Calculated properties

formula & symmetry & case & theory & remark & result \\
\hline
the reaction Hf(CH3)* → Hf* + CH3* on Si-terminated HfSi(210) (axes b < c < a) & - & - & optB88-vdW//rev-vdW-DF2 & this method puts whole depositions too far uphill & Δ$_r$E for separately adsorbed species 1.10 eV \\
single Re adatom on bare CoSi2(111), ending in a Si-Co-Si trilayer & - & no chemical reaction with the support & RPBE & the same calculation in r2SCAN+rVV10 missed its lab check & atomic binding energy to the surface, referenced to the atom in vacuum (positive if bound) 6.40 eV \\
interstitial C near the interface of SiO2 on the polar faces of 4H-SiC & - & 4.5 Å into the amorphous SiO2 from interface 2, the C face, (000-1), of 4H-SiC against SiO2, bonded to 1 O + 1 Si at charge +2, bonded to 1 O + 2 Si at charge -2 & DFT-HSE06 & one site in one model; one charge is only metastable; includes a wider rearrangement of the stack; not converged with the cell's size; this method missed its lab check & (+2/+1) charge transition level above the VBM of 4H-SiC -0.07 eV; energy of the 4H-SiC CBM above the +2/+1 transition level 3.20 eV; (+2/+1) charge transition level above the VBM of amorphous SiO$_2$ 2.11 eV; E$_C$ − E$_t$ (+2/+1, a-SiO$_2$) 5.36 eV \\
monoclinic HfO2 & P21/c & Sr on Hf's site next to Zr on Hf's site, charge -1, spin 1/2, about C1 symmetry, nucleus: O with 1 O at 2.09 Å and 4 Hf at 2.18 to 2.42 Å, 2.09 Å from the atom with the most spin & r2SCAN on HSE06 geometries & in a test radical the isotropic part was over 25% off the all-electron value & isotropic ¹⁷O HFCC -97.9 MHz; A$_{dip}$(¹⁷O) (A∥ = A$_{iso}$ + 2A_dip) -64.7 MHz \\
bond-breaking step P(CH$_3$)$_2$* → PCH$_3$* + CH$_3$* on the Al/Cu-terminated (101) slab of θ-CuAl$_2$ & - & - & r2SCAN+rVV10//rev-vdW-DF2 & not checked against measurements & Δ$_r$E for separately adsorbed species 0.02 eV \\
the reaction RuCp2* → Ru(Cp)* + (Cp)* on Al-terminated RuAl(100) precovered with 5.0 C2H5 per nm² & - & 1.61 nm² cell & harmonic transition-state theory on r2SCAN+rVV10//rev-vdW-DF2 & the same calculation in rev-vdW-DF2 missed its lab check on clean surfaces' barriers; a lower path may have been missed; DFT didn't follow the whole path; may be too fast, as any rise to the separated fragments isn't counted & lg(k$_{fwd}$/s⁻¹) at 200 °C -21.1; lg(k$_{fwd}$/s⁻¹) at 300 °C -15.4; lg(k$_{fwd}$/s⁻¹) at 400 °C -11.4; log10 of the reactive sticking coefficient at 300 °C, neglecting site blocking by the layer -27.6 \\
reaction HCl* → Cl* + H* on Ru/Si-terminated CsCl-type RuSi(110) precovered with 8.2 Cl per nm² & - & 0.97 nm² surface supercell & harmonic transition-state theory on RPBE//rev-vdW-DF2 & the surface itself rearranges; the layer rearranges into a higher form than its reference, and a lower one may exist; the layer rearranges into a lower form than its reference; the layer has a lower arrangement that the search missed; the search may have missed a lower arrangement of the layer & log₁₀(k_−1/s⁻¹), reverse step, per site with θ = 1 for each reacting adsorbate, T = 300 °C 12.0 \\
α-cristobalite SiO2(101) with 4.9 single silanols per nm² & - & etch step (*O)Si(OH)3 + H2O(g) + NH3(g) → *OH + NH3(g) + Si(OH)4(g) (H2O breaking the last Si-O back bond, with NH3 as the proton's relay; once the site has reacted with 2 H2O), 1.63 nm² cell & HSE06-D3(BJ)//r2SCAN+rVV10 & r2SCAN+rVV10 missed its lab check on barriers & saddle-point energy relative to the separated-reactant asymptote -0.05 eV \\
isolated cobalt adatom on the (111) surface of silver subjected to 3% tensile biaxial strain & - & - & r2SCAN+rVV10 & not checked against measurements & minimum activation energy for surface diffusion by hopping 0.048 eV \\
SiH$_3$N(CH$_3$)$_2$ adsorbed on Si-terminated IrSi(011) (axes b < a < c) precovered with 7.6 Si per nm² & - & 1.57 nm² surface supercell & rev-vdW-DF2 & - & shortest N–Si bond length between adsorbate and surface 2.02 angstrom; C-N bond length of the adsorbed species 1.49 angstrom; N-Si bond length of the adsorbed species 1.83 angstrom; d$_{max}$(Si-H) within the adsorbate 1.50 angstrom \\
amorphous In-Ga oxide (In:Ga = 1:5) & - & O atom (neighbours Ga at 1.86 Å (which has 4 O), Ga at 1.92 Å (5 O), In at 2.12 Å (5 O); 3.59 Å from the defect) at an O vacancy (charge 0; the missing O was bonded to 1 In and 2 Ga; nearest metals Ga at 1.5 Å, In at 1.8 Å, Ga at 2.3 Å, Ga at 3.2 Å and Ga at 3.4 Å) & HSE06 ΔSCF on r2SCAN geometries & not checked against measurements; a learned potential made the glass & O 1s core-level binding energy shift relative to the O average in the defect-free film -0.15 eV \\
an O vacancy with 2 N in place of 2 O beside it near the interface of amorphous SiO2 on amorphous InGaZnO4 & - & 0.3 Å into the amorphous SiO2 from interface 1 & DFT-r2SCAN & one site in one model; one charge is only metastable; the same calculation in HSE06 missed its lab check & (-1/-2) charge transition level above the VBM of amorphous InGaZnO$_4$ 1.71 eV \\
3-atom Mn cluster on the clean buckled-dimer Si(100)-p(2×2) surface & - & putative global minimum, unreacted with the surface & r2SCAN+rVV10 & this method missed its lab check; an atom lies within the surface; the flat form isn't level & average energy per atom needed to remove all atoms of the cluster from the surface to vacuum as free atoms 3.14 eV \\
GaAs & F$\bar{4}$3m & ordered alloy with Si on 1 of 8 As sites, F$\bar{4}$3m Ga$_8$As$_7$Si cell, zero net charge, (111)[11$\bar{2}$] shear deformation with all other strains free to relax & DFT-r2SCAN & - & deformation energy (42% strain in shear) 269.8 meV/atom \\
MgO & Fm-3m & Re on Mg's site, charge +2, spin 3/2, about Oh symmetry, nucleus: Mg with 6 O at 2.05 to 2.15 Å, 3.04 Å from the atom with the most spin, mean of 12 alike & DD-PBE0 on HSE06 geometries & - & e²qQ/h for ²⁵Mg -2.17 MHz; integrated spin magnetization in the atom's Voronoi volume 0.002 electrons \\
Co & Fm$\bar{3}$m & adsorbed atomic C on the (111) surface, hcp-hollow adsorption of C midway between close-packed steps (type B, triangular microfacet), 3-fold coordinated by terrace Co, C–C spacing 7.3 Å in the step direction, unreconstructed vicinal (332) with 11.3 Å terraces & RPBE on rescaled PBEsol geometries & - & C site moment, m(C) 0.1 Bohr magnetons \\
the reaction CH3OH* → CH3* + OH* on Ru(0001) precovered with 1.9 (MeCp) per nm² & - & 1.59 nm² cell & optB88-vdW//rev-vdW-DF2 & the same calculation in rev-vdW-DF2 missed its lab check on clean surfaces' barriers; the clean surface's cell may differ in width & TS energy shift, covered minus clean surface, gas-referenced -0.11 eV \\
As vacancy near the heterointerface of In$_{0.5}$Ga$_{0.5}$P grown pseudomorphically on GaAs(001) & - & d = 4.9 Å from interface 1 into GaAs, NN: 4 Ga & DFT-HSE06 & one site in one model & net spin moment of the cell at charge -1 0.00 Bohr magnetons; d(Ga–Ga), shortest across the vacancy in the -1 charge state 2.79 angstrom \\
diamond (110) (H-terminated apart from the reacting site) & - & reaction H(g) + SiH2Cl* → SiH2* + HCl(g) (abstraction by a radical) at a surface C atom, H adsorbed on a neighbouring C atom, 1.07 nm² slab cell & transition-state theory on HSE06-D3(BJ)//r2SCAN+rVV10 & r2SCAN+rVV10 missed its lab check on barriers & log10 of the reaction rate per free site in s⁻¹ from the gas at 1 Torr and 700 °C 3.2; log10 of the reaction rate per free site in s⁻¹ from the gas at 1 Torr and 900 °C 3.6; log10 of the reaction rate per free site in s⁻¹ from the gas at 1 Torr and 1100 °C 3.9 \\
monoclinic ZrO$_2$ & P2$_1$/c & Al substituting for Zr adjacent to an interstitial H atom ($\mathrm{Al_{Zr}}$–$\mathrm{H_{i}}$), charge +1, spin 1/2, about C1 symmetry, nucleus: Zr with 7 O at 2.02 to 2.33 Å, 2.14 Å from the atom with the most spin & DD-PBE0 on HSE06 geometries & a lower, rearranged state exists; the isotropic part is numerically unsure by about 3 MHz; the isotropic part lacks core polarization & ⁹¹Zr isotropic hyperfine coupling constant 12.2 MHz \\
ordered Hf$_{0.5}$Zr$_{0.5}$O$_2$ & Pc & Sc substituting for Hf (ScHf), overall spin moment 2 μB when the defect charge is +1, 1 μB when it is 0 & HISS + one-dimensional multiphonon theory with HSE06 coupling & the same atoms are lower as another defect; the host also self-traps holes; such values missed their lab check badly, and real capture can be far faster & direct multiphonon-emission cross section for valence-band hole capture at room temperature, q = 0 1.4e-14 cm² \\
third transition state in the aqueous cleavage of the Si-Si bond of Si(NH2)3-SiH3 (a cluster model of silicon-rich nitride) by OH⁻ & - & 3 further explicit waters, etchant at 1 mol/L, associative path; at this point: H transfer & ωB97M-V/SMD//B3LYP-D4 & - & IAO charge on the central Si atom 1.77 e; intrinsic atomic orbital (IAO) charge of the departing silicon 0.00 e \\
bare tetragonal SrTiO$_3$(001), SrO-ended, after 5.0 O per nm² were each replaced by 2 F & - & reaction O(surface) + F2(g) → 2 F(surface) + 1/2 O2(g), surface unit cell of 1.21 nm² & rev-vdW-DF2//r2SCAN+rVV10 & not checked against measurements; a rebuilt layer, which a real surface needn't reach & avg. reaction energy, zero to current coverage -5.51 eV \\
amorphous In-Ga-Zn oxide (In:Ga:Zn = 2:3:1) & - & defect-free & r2SCAN with semicore states & such values missed their lab check, which had only other elements; a learned potential made the glass & ¹¹⁵In C_Q magnitude averaged over sites and over 8 quenched models 222 MHz; smallest site-averaged ¹¹⁵In C_Q magnitude among 8 quenched models 208 MHz; largest site-averaged ¹¹⁵In C_Q magnitude among 8 quenched models 238 MHz; 1σ spread of the average magnitude of the ¹¹⁵In nuclear quadrupole coupling constant (C_Q) over 8 quenched structures 11 MHz \\